{"formula": "trigonal rubidium hexafluorosilicate", "sg": "P-3m1", "expt.": "Rb2SiF6 (Fm-3m): density = 3.33 g/cm³", "xc": "hybrid DFT (HSE06)", "computed Eg^dir [eV]": 9.35, "ρ [g cm⁻³]": 3.66, "E_compound − E_competing phases [meV/atom]": 18}